DFT results

DFT-PBEsol predicts that Ag2ClBr (space group R-3m) has an atomic volume of 21.7 Å3/atom.
MACE-MPA-0 (machine-learned potential) gives MnFeCo3Pd3 (space group P4mm) (+1.6% biaxial strain in the (001) plane) a strain energy of 2.842 meV atom⁻¹ and an average in-plane stress (tensile positive) of 2.067 GPa.
DFT-r2SCAN predicts that H12CuSiN2O6 (space group No. 2) has a theoretical electronic band gap of 1.56 eV.
MACE-MPA-0 (machine-learned potential) predicts that γ′-GaNi3 has an atomic volume of 11.5 Å3/atom.
DFT-HSE06 predicts that anatase TiO2 (space group I41/amd) (+3% biaxial strain in the (001) plane, other dimensions held) has a theoretical electronic band gap of 3.48 eV. As measured, unstrained TiO2 (anatase, I41/amd) has a band gap of 3.2 eV.
optB88-vdW predicts that NbMo2WS8 (space group Imm2) has an atomic volume of 18.8 Å3/atom.
DFT-PBEsol gives ScLiCs2Cl6 (space group No. 166) a unit cell dimension a of 7.207 Å, a c of 35.56 Å, a D_calc of 3.303 g cm⁻³, an avg. NN distance rNN of 2.704 Å, a shortest Sc–neighbor distance in the first coordination shell of 2.468 Å and a maximum first-shell Sc–neighbour separation r_max of 2.474 Å. Experimentally, ScLiCs2Cl6 (R-3m) has a = 7.3, c = 36.01 Å (12L, powder X-ray diffraction).
Tersoff (force field) gives SiGe3 (space group P3m1) (+2% biaxial strain in the (0001) plane) a strain energy of 10.14 meV atom⁻¹ and an average in-plane stress (tensile positive) of 3.587 GPa.
AM05 gives Cd4SSe3 (space group No. 8) (under uniaxial strain of +1% in the [010] direction) a theoretical smallest direct gap of 0.677 eV.
DFT-PBE gives Bi3In5 (space group No. 140) (under uniaxial strain of -1.5% in the [110] direction) a unit cell dimension a of 8.382 Å, a c of 13.46 Å, a D_calc of 8.439 g cm⁻³, an avg. NN distance rNN of 3.267 Å, a shortest In–neighbor distance in the first coordination shell of 3.183 Å and a maximum first-shell In–neighbour separation r_max of 3.938 Å. Measurements on unstrained Bi3In5 (tetragonal, I4/mcm) find a = 8.544, c = 12.68 Å.
DFT-PBEsol predicts that Ga2NBr (space group No. 160) (pressure: 1 GPa) has a unit cell dimension a of 3.271 Å, a c of 24.28 Å, a D_calc of 5.169 g cm⁻³, an avg. NN distance rNN of 2.271 Å and a Ga-site bond distance averaged over the first neighbor shell of 2.935 Å.
AM05 predicts that Ni3Y (space group No. 221) (remark: doubtful) has a DOS spin polarization near EF of -48.34 %.
PET-MAD-S 1.6 (machine-learned potential) gives Sn2GeSi (space group C2/m) (+3% biaxial strain in the (100) plane) an atomic volume of 29.0 Å3/atom.
HSE06@PBE predicts that a free-standing 2D crystal of plumbous oxide (strained +1% along both in-plane axes) has a theoretical electronic band gap of 3.59 eV.
MACE-MPA-0 (machine-learned potential) gives Ge9Si5 (space group No. 160) a compression modulus of 76 GPa.
DFT (LDA) predicts that Mo3WTe8 (space group No. 44) (under uniaxial strain of -2.4% in the [010] direction) (remark: doubtful) has an effective mass of electrons of 0.49 m₀.